Computed values

When strontium gallate (Pnma, orthorhombic) is calculated with MN12-SX, the theoretical lowest direct band-gap energy E$_{dir}$ is 4.967 eV.